DFT results

A C_O center in monoclinic ZrO₂ (3-coordinate O site, mean O–Zr bond length 2.09 Å, spin-only moments 1 μB (charge +3) and 2 μB (charge +2)) was studied in r²SCAN (remark: it has rearranged away from the named sites; one charge is never the lowest (negative U); the spin is unsure; one vibration describes it poorly; the host also self-traps holes; from an extrapolated curve; such barriers missed their lab check, and real ones can be far lower), where its classical hole capture barrier at charge +2 from the configuration coordinate diagram equals 0.10 eV and its Marcus barrier height for hole trapping at the defect with charge +2 equals 0.01 eV.

Within HISS, a Re_Al center in wurtzite AlN (N↑ − N↓ equivalent to 0 μB at q = +4 and 1 μB at q = +3) (remark: an unsure charge correction; such barriers missed their lab check, and real ones can be far lower) is found to have a classical hole capture barrier at charge +3 from the configuration coordinate diagram of 0.08 eV and a Marcus barrier height for hole trapping at the defect with charge +3 of 0.08 eV.

Within r²SCAN, the (V_Ga + N_O) complex in beta-Ga₂O₃ in No. 12 (Ga site: 4-fold O coordination, mean distance 1.84 Å, O site: 3-fold Ga coordination, mean distance 1.87 Å, net moment 0 μB (q = +2) and 1 μB (q = +1)) (remark: one charge is never the lowest (negative U); the same atoms are lower as another defect; it has rearranged away from the named sites; from an extrapolated curve; such barriers missed their lab check, and real ones can be far lower) is found to have a classical activation energy for electron capture at charge +2, from the CC diagram of 0.00 eV and a Marcus-theory energy barrier to electron capture, initial charge +2 of 0.00 eV.

Within DD-r²SCAN, a Fe_Y center in cubic Y₂O₃ (6-coordinate Y site, mean Y–O bond length 2.28 Å, spin-only moments 5 μB (charge 0) and 4 μB (charge -1)) (remark: the host also self-traps holes; such barriers missed their lab check, and real ones can be far lower) is found to have a classical hole capture barrier at charge -1 from the configuration coordinate diagram of 1.60 eV and a Marcus barrier height for hole trapping at the defect with charge -1 of 1.49 eV.

Within HISS, an In_P center in zincblende InP in No. 216 (N↑ − N↓ equivalent to 0 μB at q = +4 and 1 μB at q = +3) (remark: one charge is never the lowest (negative U); the carrier changes its orbital on the way; from an extrapolated curve; such barriers missed their lab check, and real ones can be far lower) is found to have a classical activation energy for electron capture at charge +4, from the CC diagram of 0.22 eV.

The (Mg_Si + Ge_Si) complex in 4H-SiC in No. 186 (at the h site of Si and the k site of Si, spin moment 2 μB in charge state 0 and 1 μB in charge state -1) was studied in DD-r²SCAN (remark: the pair isn't bound at some charges; the carrier changes its orbital on the way; from an extrapolated curve; such barriers missed their lab check, and real ones can be far lower), where its classical hole capture barrier at charge -1 from the configuration coordinate diagram equals 0.23 eV.

Within HSE, a Hᵢ center in zincblende AlAs (N↑ − N↓ equivalent to 1 μB at q = 0 and 0 μB at q = -1) (remark: one charge is never the lowest (negative U); from an extrapolated curve; such barriers missed their lab check, and real ones can be far lower) is found to have a classical activation energy for electron capture at charge 0, from the CC diagram of 0.14 eV, a Marcus-theory energy barrier to electron capture, initial charge 0 of 0.24 eV, a classical hole capture barrier at charge -1 from the configuration coordinate diagram of 0.01 eV and a Marcus barrier height for hole trapping at the defect with charge -1 of 0.03 eV.

Within DD-r²SCAN, a Sb_Hf center in ZrHfO₄ in No. 7 (total spin moment of 1 μB in the -2 charge state and 0 μB in the -3 charge state, with a metastable structure in the -2 charge state) (remark: one charge is never the lowest (negative U); the same atoms are lower as another defect; from an extrapolated curve; such barriers missed their lab check, and real ones can be far lower) is found to have a classical activation energy for electron capture at charge -2, from the CC diagram of 0.01 eV.

Within HISS, B on Si's site in Si2N2O in Cmc21 (net spin 1 μB at charge 0 and 0 μB at charge -1) (remark: from an extrapolated curve; such barriers missed their lab check, and real ones can be far lower) is found to have a classical hole capture barrier at charge -1 from the configuration coordinate diagram of 0.08 eV.

A vacancy of Zn in zinc-blende ZnS in F-43m (net spin 1 μB at charge -1 and 0 μB at charge -2) was studied in HSE (remark: one charge is never the lowest (negative U); such barriers missed their lab check, and real ones can be far lower), where its classical activation energy for electron capture at charge -1, from the CC diagram equals 2.14 eV and its Marcus barrier height for hole trapping at the defect with charge -2 equals 0.22 eV.

Within DD-r²SCAN, a V_O center in θ-Al₂O₃ in No. 12 (O site with 3 Al ligands, mean bond length 1.79 Å, net spin moment 1 μB when the charge is +1 and 0 μB when it is 0, metastable geometry at charge +1) (remark: one charge is never the lowest (negative U); such barriers missed their lab check, and real ones can be far lower) is found to have a classical activation energy for electron capture at charge +1, from the CC diagram of 1.45 eV, a Marcus-theory energy barrier to electron capture, initial charge +1 of 1.40 eV, a classical hole capture barrier at charge 0 from the configuration coordinate diagram of 1.06 eV and a Marcus barrier height for hole trapping at the defect with charge 0 of 0.88 eV.

The (Lu_Hf + In_Hf) complex in m-HfO₂ (N↑ − N↓ equivalent to 0 μB at q = 0 and 1 μB at q = -1) was studied in r²SCAN (remark: one charge is never the lowest (negative U); one vibration describes it poorly; the host also self-traps holes; from an extrapolated curve; such barriers missed their lab check, and real ones can be far lower), where its classical hole capture barrier at charge -1 from the configuration coordinate diagram equals 0.58 eV and its Marcus barrier height for hole trapping at the defect with charge -1 equals 0.58 eV.

The (P_Si + Ge_Si) complex in β-Si₃N₄ (total spin moment of 1 μB in the 0 charge state and 0 μB in the -1 charge state, with a metastable structure in the 0 charge state) was studied in HSE (remark: one charge is never the lowest (negative U); it has rearranged away from the named sites; the carrier changes its orbital on the way; one vibration describes it poorly; such barriers missed their lab check, and real ones can be far lower), where its classical activation energy for electron capture at charge 0, from the CC diagram equals 0.02 eV, its Marcus-theory energy barrier to electron capture, initial charge 0 equals 0.02 eV and its Marcus barrier height for hole trapping at the defect with charge -1 equals 0.02 eV.

The (Hᵢ + V_Si) complex in low quartz (SiO₂) (total spin moment of 1 μB in the -2 charge state and 0 μB in the -3 charge state, with a metastable structure in the -2 charge state) was studied in HISS (remark: one charge is never the lowest (negative U); an unsure charge correction; such barriers missed their lab check, and real ones can be far lower), where its classical activation energy for electron capture at charge -2, from the CC diagram equals 1.14 eV, its Marcus-theory energy barrier to electron capture, initial charge -2 equals 1.12 eV and its Marcus barrier height for hole trapping at the defect with charge -3 equals 2.14 eV.

Mg on In's site next to a vacancy of In in bixbyite In2O3 in Ia-3 (on the In site with 6 O neighbours at a mean 2.18 Å and the In site with 6 O neighbours at a mean 2.19 Å, net spin 3 μB at charge +1 and 2 μB at charge 0) was studied in r²SCAN (remark: the same atoms are lower as another defect; the host also self-traps holes; such barriers missed their lab check, and real ones can be far lower), where its classical hole capture barrier at charge 0 from the configuration coordinate diagram equals 0.01 eV and its Marcus barrier height for hole trapping at the defect with charge 0 equals 0.02 eV.

Within r²SCAN, a Cu_Al center in rhombohedral AlLaO₃ in No. 167 (N↑ − N↓ equivalent to 1 μB at q = +1 and 2 μB at q = 0) (remark: from an extrapolated curve; such barriers missed their lab check, and real ones can be far lower) is found to have a classical hole capture barrier at charge 0 from the configuration coordinate diagram of 0.11 eV and a Marcus barrier height for hole trapping at the defect with charge 0 of 0.12 eV.

Within r²SCAN, Sc on C's site in C in Fd-3m (net spin 1 μB at charge 0 and 0 μB at charge -1) (remark: the carrier changes its orbital on the way; from an extrapolated curve; such barriers missed their lab check, and real ones can be far lower) is found to have a classical hole capture barrier at charge -1 from the configuration coordinate diagram of 1.62 eV.

A V_O center in rutile GeO₂ in No. 136 (N↑ − N↓ equivalent to 1 μB at q = +1 and 0 μB at q = 0) was studied in r²SCAN (remark: one charge is never the lowest (negative U); from an extrapolated curve; such barriers missed their lab check, and real ones can be far lower), where its classical hole capture barrier at charge 0 from the configuration coordinate diagram equals 0.02 eV.

A V_Te center in cubic CdTe (N↑ − N↓ equivalent to 1 μB at q = +1 and 0 μB at q = 0) was studied in DD-r²SCAN (remark: one charge is never the lowest (negative U); one vibration describes it poorly; from an extrapolated curve; such barriers missed their lab check, and real ones can be far lower), where its classical hole capture barrier at charge 0 from the configuration coordinate diagram equals 0.01 eV.

Co on Zn's site in wurtzite ZnO in P63mc (net spin 4 μB at charge +1 and 3 μB at charge 0) was studied in HISS (remark: such barriers missed their lab check, and real ones can be far lower), where its classical activation energy for electron capture at charge +1, from the CC diagram equals 0.39 eV, its Marcus-theory energy barrier to electron capture, initial charge +1 equals 0.37 eV, its classical hole capture barrier at charge 0 from the configuration coordinate diagram equals 0.01 eV and its Marcus barrier height for hole trapping at the defect with charge 0 equals 0.01 eV.

Within r²SCAN, interstitial P in zinc-blende GaP in F-43m (net spin 0 μB at charge +1 and 1 μB at charge 0, in a metastable form at charge 0) (remark: the carrier changes its orbital on the way; such barriers missed their lab check, and real ones can be far lower) is found to have a classical hole capture barrier at charge 0 from the configuration coordinate diagram of 0.60 eV.

Cu on B's site in BN in F-43m (net spin 2 μB at charge 0 and 1 μB at charge -1, in a metastable form at charge 0) was studied in HSE (remark: the carrier changes its orbital on the way; from an extrapolated curve; such barriers missed their lab check, and real ones can be far lower), where its classical hole capture barrier at charge -1 from the configuration coordinate diagram equals 1.32 eV.

Within HSE, a Cr_La center in hexagonal La₂O₃ (N↑ − N↓ equivalent to 1 μB at q = +2 and 2 μB at q = +1) (remark: the carrier changes its orbital on the way; the host also self-traps holes; from an extrapolated curve; such barriers missed their lab check, and real ones can be far lower) is found to have a classical hole capture barrier at charge +1 from the configuration coordinate diagram of 0.00 eV.

Within HSE, the (W_In + F_O) complex in ZnGaInO₄ in No. 10 (cation-ordered cell, In site with 6 O neighbours (mean In–O 2.19 Å), O site with 1 Ga + 3 In neighbours (mean 2.15 Å), total moment 1 μB at q = +3 and 2 μB at q = +2) (remark: the pair isn't bound at some charges; such barriers missed their lab check, and real ones can be far lower) is found to have a classical hole capture barrier at charge +2 from the configuration coordinate diagram of 0.92 eV.